Compound, Symmetry, Method, Electron density-of-states effective mass (HSE06) [m_e]
Ga2MgSiN4, Pmn2_1, "HSE06 with spin-orbit coupling where it matters, at 300 K", 0.28